single Ti atom adsorbed on the Cu(111) surface at a biaxial tensile strain of 1.5%; RPBE (remark: not checked against measurements); hopping diffusion barrier in the easiest direction 0.008 eV
homoepitaxial Ru adatom on Ru(0001) under 1.5% biaxial tensile strain; r2SCAN+rVV10 (remark: not checked against measurements); hopping diffusion barrier in the easiest direction 0.531 eV